First-principles data

1. InGaZnO4 (amorphous, low density, 5.24 g/cm³), O atom (bonded to 2 Ga and 1 Zn; 2.94 Å from the defect) at an O vacancy holding one H (charge -1; as H on metal; the missing O was bonded to 2 Ga and 1 Zn; nearest metals Ga at 1.8 Å, Zn at 2.0 Å, Ga at 2.8 Å, Zn at 3.1 Å and Zn at 3.6 Å): LAK on r²SCAN geometries (remark: such values missed their lab check; a learned potential made the glass; it may ionize in a larger cell; metals trap two of the electrons, and in HSE06 such forms are almost never as stable as charge +1) ¹⁷O quadrupolar coupling constant C_Q -4.60 MHz